Computed values

LaRh2P2 (P4/nmm), (100) surface, 10.4 Å film
functional: DFT-r2SCAN
specific surface energy: 1.05 J/m2

perovskite YGaO3 (Pnma), (001) surface, 10.5 Å film
functional: DFT-r2SCAN
specific surface energy: 1.57 J/m2

Pt2NiCu3 (C2/m, No. 12), (100) surface, t_film = 3.9 Å
functional: DFT-PBEsol
specific surface energy: 2.32 J/m2

ScTiIr (P-62m, No. 189), (10-10) surface, t_film = 3.8 Å
functional: DFT (LDA)
remark: doubtful: it includes the strain energy of another functional's geometry
specific surface energy: 2.38 J/m2

LiAlSe2 (lithium aluminum diselenide) (Pna2_1, No. 33), (010) surface, t_film = 8.3 Å
functional: DFT-PBEsol
specific surface energy: 0.49 J/m2

TiPdAl (P6_3/mmc, No. 194), (10-10) surface, t_film = 15.4 Å
functional: DFT-HSE06
remark: doubtful: it includes the strain energy of another functional's geometry
specific surface energy: 2.11 J/m2

SrTiO3 (strontium titanium trioxide) (R-3, No. 148), (11-20) surface, t_film = 5.4 Å
functional: DFT-PBEsol
specific surface energy: 0.65 J/m2

Sc6Sb5Te (C2/m), (010) surface, 6.2 Å film
functional: DFT-PBEsol
specific surface energy: 1.28 J/m2

MgHfSn2 (R-3m, No. 166), (10-10) surface, t_film = 5.7 Å
functional: DFT-PBEsol
specific surface energy: 0.95 J/m2

Mg4La2PtAg (Amm2, No. 38), (110) surface, t_film = 5.8 Å
functional: HSEsol
remark: doubtful: it includes the strain energy of another functional's geometry
specific surface energy: 1.13 J/m2

FeCo4 (I4/m, No. 87), (110) surface, t_film = 13.2 Å
functional: r2SCAN+rVV10
remark: doubtful: it includes the strain energy of another functional's geometry
specific surface energy: 3.19 J/m2

InRhO3 (Pnma, No. 62), (001) surface, t_film = 7.9 Å
functional: DFT-PBEsol
specific surface energy: 1.60 J/m2